{"formula": "VS (vanadium(II) sulfide)", "sg": "P6₃/mmc", "xc": "DFT (r2SCAN)", "bulk modulus B0 [GPa]": 97}
{"formula": "ZrVO₃", "sg": "R3̄", "xc": "r2SCAN+U", "bulk modulus B0 [GPa]": 163}